Simulation summary

Crystal & Symmetry & Theory & Result \\
\hline
Ir2CuNi & Pmm2 & r2SCAN & volumetric mass density 16.33 g/cm³; ⟨d_NN⟩ 2.585 angstrom; average nearest-neighbor distance around Ni (CN = 12) 2.629 angstrom; average nearest-neighbor distance around Cu (CN = 12) 2.631 angstrom \\
Zr3NbFe4P4 & Pm & r2SCAN & volumetric mass density 7.323 g/cm³; ⟨d_NN⟩ 2.387 angstrom; unit-cell parameter a 6.259 angstrom; lattice constant b 3.703 angstrom; lattice constant c 6.983 angstrom; conventional unit cell angle β 90.18 deg \\
SrCaRuCuO6 & R3 & PBEsol & volumetric mass density 5.570 g/cm³; ⟨d_NN⟩ 2.017 angstrom; unit-cell parameter a 5.526 angstrom; lattice constant c 13.13 angstrom; average nearest-neighbor distance around Ca (CN = 6) 2.391 angstrom; average nearest-neighbor distance around Sr (CN = 6) 2.548 angstrom \\
Pd3PtSi4 & Pm & r2SCAN & volumetric mass density 8.758 g/cm³; ⟨d_NN⟩ 2.429 angstrom; unit-cell parameter a 5.569 angstrom; lattice constant b 3.515 angstrom; lattice constant c 6.070 angstrom; conventional unit cell angle β 90.03 deg \\
W2IrRhNi8 & P-4m2 & r2SCAN & volumetric mass density 13.46 g/cm³; ⟨d_NN⟩ 2.441 angstrom; average nearest-neighbor distance around Rh (CN = 16) 2.741 angstrom; average nearest-neighbor distance around Ir (CN = 16) 2.739 angstrom \\
Cs2ClF & P4/mmm & PBEsol & volumetric mass density 3.799 g/cm³; ⟨d_NN⟩ 3.270 angstrom; average nearest-neighbor distance around F (CN = 6) 3.271 angstrom; average nearest-neighbor distance around Cl (CN = 6) 3.271 angstrom \\
MgScTi4Co6 & I4/mmm & r2SCAN & volumetric mass density 6.197 g/cm³; ⟨d_NN⟩ 2.550 angstrom; unit-cell parameter a 4.239 angstrom; lattice constant c 18.32 angstrom; average nearest-neighbor distance around Sc (CN = 14) 2.864 angstrom; average nearest-neighbor distance around Mg (CN = 14) 2.855 angstrom \\
Zr3Ni4As2Sb2 & I-42m & HSE06 & volumetric mass density 7.345 g/cm³; ⟨d_NN⟩ 2.518 angstrom; unit-cell parameter a 5.971 angstrom; lattice constant c 11.44 angstrom; average nearest-neighbor distance around As (CN = 8) 2.725 angstrom \\